DFT results

MgCdS2 [P3m1], As substituting for S (next to 3 Cd and 1 Mg), 1 in 18 / r²SCAN0 (remark: doubtful) / computed widest DOS gap near the Fermi level E_F 1.640 eV
Pb8SSe3Te4 [C2/m], neutral sulfur antisite on the selenium site (site 1 of 2), 32-site supercell / HSE06@PBE / computed widest DOS gap near the Fermi level E_F 0.804 eV / computed ε(lowest unoccupied) − ε(highest occupied) 0.804 eV
Sc2S3 [Fddd] / r2SCAN / computed widest DOS gap near the Fermi level E_F 1.271 eV / computed ε(lowest unoccupied) − ε(highest occupied) 1.271 eV [experimental value: band gap = 2.8 eV]
Al4TeSe2S [P3m1], neutral S vacancy, 32-atom cell / HSE06 / computed widest DOS gap near the Fermi level E_F 0.896 eV / computed ε(lowest unoccupied) − ε(highest occupied) 0.896 eV